[rev-vdW-DF2] cyclo[CH(SiCl)CHCHCHCH] adsorbed on Si-terminated Mo3Si(110) (remark: this method missed its lab check): formation energy ΔEf with respect to gaseous HCl, SiH4, CH4 and H2 = 3.52 eV
[optB88-vdW//rev-vdW-DF2] CHC adsorbed on Ru(0001) with an N precoverage of 5.9 nm⁻², cell cross-section 1.02 nm^2 (remark: the same calculation in rev-vdW-DF2 missed its lab check on clean surfaces): formation energy with CH4(g) and H2(g) as reference states = 2.81 eV, change in adsorption energy relative to the clean surface (positive = weaker binding) = 0.85 eV
[rev-vdW-DF2] Ir(CH3C(O)CHC(CH2)O)(acac) adsorbed on Al/Ir-terminated IrAl(110), acac: acetylacetonate (remark: this method missed its lab check): energy of formation from Ir(s), CH4(g), H2O(g) and H2(g) = 9.74 eV
[HISS] nitrogen substituting for oxygen in amorphous InGaZnO4 generated with a cooling rate of 270 K/ps, nearest neighbors of the original O atom: Ga (1.87 Å), Zn (2.03 Å), Zn (2.05 Å), In (2.26 Å), EF = EC, vs. ½N2 and ½O2 (remark: a learned potential made the glass; not checked against measurements, and a related check on crystals missed; a single hole may be bound too weakly; one site in one model): defect formation energy E^f[X^q] for q = 0 = 5.26 eV
[optB88-vdW//rev-vdW-DF2] CH2C(O)CHC(CH)O on Rh(111) (remark: the same calculation in rev-vdW-DF2 missed its lab check): E_form (ref. CH4(g), H2O(g), H2(g)) = 5.47 eV
[optB88-vdW//rev-vdW-DF2] SiN(CH3)2 on Mo(321) (remark: the same calculation in rev-vdW-DF2 missed its lab check): formation energy ΔEf with respect to gaseous CH4, NH3, SiH4 and H2 = -0.83 eV
[HISS] an O vacancy near the interface of SiO2 on Si0.75Ge0.25(110) strained to Si, 4.7 Å into the amorphous SiO2 from interface 2, at a site bonded to 2 Si, Fermi level at the VBM of Si0.75Ge0.25, against O2 molecules (remark: one site in one model; not checked against measurements): E^f (q = +2) = 7.71 eV, E^f (q = +1) = 8.18 eV, E^f (q = 0) = 5.49 eV
[RPBE//rev-vdW-DF2] B2 on the Al/Ni-terminated (110) surface of NiAl (remark: the same calculation in rev-vdW-DF2 missed its lab check; the surface itself rearranges): formation energy with BH3(g) and H2(g) as reference states = -0.15 eV
[optB88-vdW//rev-vdW-DF2] Pt(PF3)3 on the Si-terminated PtSi(011) surface (axes b < a < c) (remark: the same calculation in rev-vdW-DF2 missed its lab check): energy of formation from Pt(s), HF(g), PH3(g) and H2(g) = -7.26 eV
[rev-vdW-DF2] CH2N(CH2)CH2C(CH2)O on Cu(111) (remark: this method missed its lab check): formation energy ΔEf with respect to gaseous CH4, H2O, NH3 and H2 = 6.75 eV
[optB88-vdW//rev-vdW-DF2] Ti(CH3CH(CH2)O)(CH3CH(CH3)O) adsorbed on Si/Ti-terminated C54-TiSi2(131) (axes a < b < c) (remark: the same calculation in rev-vdW-DF2 missed its lab check): energy of formation from Ti(s), CH4(g), H2O(g) and H2(g) = -0.75 eV
[rev-vdW-DF2] SiF2N(CH3)2/MoSi2(110) (tetragonal phase, Mo/Si-terminated) (remark: this method missed its lab check): E_form relative to CH4, NH3, SiH4, HF and H2 gases = -2.78 eV
[r²SCAN+rVV10//rev-vdW-DF2] cyclo[CH2CH2CHCHCH] adsorbed on RuSi(110) (CsCl structure) with mixed Ru/Si termination (remark: the same calculation in rev-vdW-DF2 missed its lab check): formation energy with CH4(g) and H2(g) as reference states = 4.99 eV
[r²SCAN+rVV10//rev-vdW-DF2] Al(MeCp)(CH3) adsorbed on Al/Sc-terminated Al3Sc(111) (remark: the same calculation in rev-vdW-DF2 missed its lab check): formation energy, ΔE_form, using solid Al, CH4 gas and H2 gas as references = 6.65 eV
[HISS] a-In2O3:F_i, fluoride site at q = -1, F–In bond lengths 2.12 and 2.14 Å, Fermi level at the CBM, referenced to ½F2 (remark: a learned potential made the glass; not checked against measurements; one site in one model; includes a lasting rearrangement of the glass): defect formation energy E^f[X^q] for q = -1 = -3.23 eV
[rev-vdW-DF2] Cp adsorbed on Si-terminated CoSi2(111) (remark: this method missed its lab check): formation energy with CH4(g) and H2(g) as reference states = 5.40 eV